Calculated properties

With HSE06 (relaxed in HSE06), we obtain for F occupying the oxygen site in a-InGaZnO4 cooled from the melt at 270 K/ps (at an O site originally bonded to Zn at 1.87 Å, Zn at 1.98 Å, In at 2.08 Å, In at 2.22 Å) (remark: a learned potential made the glass; not checked against measurements; one site in one model) a Fermi level, counted upwards from the conduction band minimum, at which the ion takes two electrons and parts into a neutral O vacancy and a distant ion (charge +1) of 0.67 eV.